DFT results

Calculations on a surface Ru atom (bonded to 9 Ru, and to Cl of the adsorbate; level with the adsorbate-free surface's top heavy atom; one of 6 alike) beside reacted SOCl2 (split into OS (on Ru) and 2 × Cl (on Ru)) on adsorbate-free Ru(0001) (adsorbate coverage of 0.99 per nm²) with PBEsol ΔSCF on r2SCAN+rVV10 geometries (remark: other products may be lower) yield a BE(Ru 3d5/2) relative to the Fermi edge with single-line experimental calibration of 279.76 eV and a Ru 3d5/2 binding energy shift relative to the substrate peak of -0.23 eV.